compound & case & theory & remark & ¹¹⁵In C_Q [MHz] \\
\hline
InGaZnO$_{4}$ (amorphous, low density, 4.75 g/cm³) & In atom (bonded to 5 O; 3.73 Å from the defect) at interstitial H (charge -1; as H on metal; nearest metals Ga at 1.5 Å, In at 3.0 Å, Ga at 3.2 Å, Ga at 3.4 Å and Ga at 3.5 Å) & HSE06 on r²SCAN geometries & such values missed their lab check, which had only other elements; a learned potential made the glass; usually not the lowest form at this charge & 257 \\